Calculated properties

Crystal  Space group  Method  Energy of formation [eV per atom]
Ag3Cl2F2  P-1, no. 2  r2SCAN  -0.9
NdTa26C27  Fm-3m  r2SCAN  -0.6
TiFeOsSi  F-43m, no. 216  r2SCAN  -0.6
scheelite-type lutetium orthovanadate  -  r2SCAN  -3.2